crystal, symmetry, functional, result
ordered Cd0.5Zn0.5S, Pna21, r2SCAN meta-GGA, Cd 4d PDOS per atom integrated over occupied states 10; Cd 4d-band center vs. VBM (occupied states) -7.67 eV; Zn 3d PDOS per atom integrated over occupied states 10; Zn 3d-band center vs. VBM (occupied states) -5.98 eV; S 3p PDOS per atom integrated over occupied states 5.2; S 3p-band center vs. VBM (occupied states) -2.26 eV
IrNi, R-3m, r2SCAN meta-GGA, Ni 3d PDOS per atom integrated over occupied states 8.7; occupied Ni 3d band centre relative to E_F -2.26 eV; Ir 5d PDOS per atom integrated over occupied states 7.9; occupied Ir 5d band centre relative to E_F -3.69 eV
Ba2Ge2Sr, Immm, r2SCAN meta-GGA, Ba 5p PDOS per atom integrated over occupied states 6.0; occupied Ba 5p band centre relative to E_F -13.88 eV; Ge 4s PDOS per atom integrated over occupied states 1.7; occupied Ge 4s band centre relative to E_F -7.46 eV; Ge 4p PDOS per atom integrated over occupied states 3.9; occupied Ge 4p band centre relative to E_F -1.25 eV
CoFeTi2, Fm-3m, r2SCAN meta-GGA, Ti 3d PDOS per atom integrated over occupied states 2.9; occupied Ti 3d band centre relative to E_F -2.24 eV; Fe 3d PDOS per atom integrated over occupied states 6.9; occupied Fe 3d band centre relative to E_F -1.93 eV; Co 3d PDOS per atom integrated over occupied states 7.8; occupied Co 3d band centre relative to E_F -2.54 eV
Ho5Pt4, Pnma, r2SCAN meta-GGA, Ho 5d PDOS per atom integrated over occupied states 2.0; occupied Ho 5d band centre relative to E_F -2.87 eV; Pt 5d PDOS per atom integrated over occupied states 9.0; occupied Pt 5d band centre relative to E_F -3.74 eV
CsRb3Ag2Bi2, Pm, r2SCAN+rVV10, Cs 5p PDOS per atom integrated over occupied states 6.0; Cs 5p-band center vs. VBM (occupied states) -9.43 eV; Rb 4p PDOS per atom integrated over occupied states 6.0; Rb 4p-band center vs. VBM (occupied states) -12.08 eV; Ag 4d PDOS per atom integrated over occupied states 9.9; Ag 4d-band center vs. VBM (occupied states) -3.82 eV
Fe4Ge2Tm, P42/mnm, r2SCAN meta-GGA, Ge 4p PDOS per atom integrated over occupied states 3.3; occupied Ge 4p band centre relative to E_F -3.62 eV
AgSScSe, R3m, r2SCAN meta-GGA, Ag 4d PDOS per atom integrated over occupied states 9.8; Ag 4d-band center vs. VBM (occupied states) -3.47 eV; Sc 3d PDOS per atom integrated over occupied states 1.6; Se 4p PDOS per atom integrated over occupied states 4.9; Se 4p-band center vs. VBM (occupied states) -2.76 eV; S 3p PDOS per atom integrated over occupied states 4.9
ordered MgIn1.5Ga0.5, Pmm2, r2SCAN meta-GGA, Ga 4p PDOS per atom integrated over occupied states 2.4; occupied Ga 4p band centre relative to E_F -3.12 eV
BaIn2MgRh, P4/mmm, r2SCAN meta-GGA, Ba 5p PDOS per atom integrated over occupied states 5.9; occupied Ba 5p band centre relative to E_F -14.20 eV; Rh 4d PDOS per atom integrated over occupied states 8.6; occupied Rh 4d band centre relative to E_F -2.69 eV; In 5s PDOS per atom integrated over occupied states 1.4; occupied In 5s band centre relative to E_F -5.58 eV
Zr11Pt4Zn9, Cmmm, r2SCAN meta-GGA, Zr 4d PDOS per atom integrated over occupied states 3.3; occupied Zr 4d band centre relative to E_F -2.11 eV; Pt 5d PDOS per atom integrated over occupied states 8.8; occupied Pt 5d band centre relative to E_F -4.41 eV; Zn 3d PDOS per atom integrated over occupied states 9.9; occupied Zn 3d band centre relative to E_F -7.23 eV
C13H9Cl2N5O2S, P-1, r2SCAN+rVV10, C 2p PDOS per atom integrated over occupied states 2.8; C 2p-band center vs. VBM (occupied states) -4.74 eV; H 1s PDOS per atom integrated over occupied states 0.7; H 1s-band center vs. VBM (occupied states) -5.86 eV; O 2p PDOS per atom integrated over occupied states 4.8; O 2p-band center vs. VBM (occupied states) -3.32 eV
AuBi2Sb2Sr4, C2/m, r2SCAN+rVV10, Sb 5s PDOS per atom integrated over occupied states 1.8; occupied Sb 5s band centre relative to E_F -9.37 eV; Sb 5p PDOS per atom integrated over occupied states 4.6; occupied Sb 5p band centre relative to E_F -2.22 eV
AlCa2Rh2, Immm, r2SCAN meta-GGA, Rh 4d PDOS per atom integrated over occupied states 8.8; occupied Rh 4d band centre relative to E_F -2.11 eV; Al 3p PDOS per atom integrated over occupied states 2.2; occupied Al 3p band centre relative to E_F -2.85 eV
B2Ru5Ta2Zn, P4/mbm, r2SCAN meta-GGA, Ta 5d PDOS per atom integrated over occupied states 3.7; occupied Ta 5d band centre relative to E_F -2.99 eV; Ru 4d PDOS per atom integrated over occupied states 7.3; occupied Ru 4d band centre relative to E_F -2.87 eV; Zn 3d PDOS per atom integrated over occupied states 9.9; occupied Zn 3d band centre relative to E_F -7.01 eV
Ce2SF4, R-3m, r2SCAN+U, F 2p PDOS per atom integrated over occupied states 5.5; F 2p-band center vs. VBM (occupied states) -5.61 eV
BaPb3Ti4O12, Pmm2, r2SCAN meta-GGA, Ti 3d PDOS per atom integrated over occupied states 2.0; Ti 3d-band center vs. VBM (occupied states) -3.45 eV; O 2p PDOS per atom integrated over occupied states 4.9; O 2p-band center vs. VBM (occupied states) -2.68 eV
Ba2LaS4Sr, P2/m, r2SCAN+rVV10, Ba 5p PDOS per atom integrated over occupied states 6.0; occupied Ba 5p band centre relative to E_F -14.29 eV; La 5d PDOS per atom integrated over occupied states 2.0; La 4f PDOS per atom integrated over occupied states 0.2; occupied La 4f band centre relative to E_F -3.46 eV; S 3p PDOS per atom integrated over occupied states 5.2
Ho3Pt, Pnma, r2SCAN meta-GGA, Ho 5d PDOS per atom integrated over occupied states 2.1; occupied Ho 5d band centre relative to E_F -1.72 eV; Pt 5d PDOS per atom integrated over occupied states 8.9; occupied Pt 5d band centre relative to E_F -3.94 eV
Ca3Rh4Sn2, C2/m, r2SCAN meta-GGA, Rh 4d PDOS per atom integrated over occupied states 8.7; occupied Rh 4d band centre relative to E_F -2.06 eV; Sn 5s PDOS per atom integrated over occupied states 1.5; occupied Sn 5s band centre relative to E_F -7.98 eV; Sn 5p PDOS per atom integrated over occupied states 3.0; occupied Sn 5p band centre relative to E_F -3.11 eV
Ni2SbSn2, P21/m, r2SCAN meta-GGA, Sb 5s PDOS per atom integrated over occupied states 1.7; occupied Sb 5s band centre relative to E_F -9.72 eV; Sb 5p PDOS per atom integrated over occupied states 3.3; occupied Sb 5p band centre relative to E_F -4.06 eV
CGeMgSc2, P4/mmm, r2SCAN meta-GGA, C 2p PDOS per atom integrated over occupied states 3.8; occupied C 2p band centre relative to E_F -2.56 eV
InMoZr2, P4/mmm, r2SCAN meta-GGA, In 5p PDOS per atom integrated over occupied states 2.4; occupied In 5p band centre relative to E_F -2.35 eV
C11H17N3O3, Pc, r2SCAN+rVV10, C 2p PDOS per atom integrated over occupied states 2.7; C 2p-band center vs. VBM (occupied states) -5.16 eV; H 1s PDOS per atom integrated over occupied states 0.7; H 1s-band center vs. VBM (occupied states) -5.05 eV; O 2p PDOS per atom integrated over occupied states 4.6; O 2p-band center vs. VBM (occupied states) -3.08 eV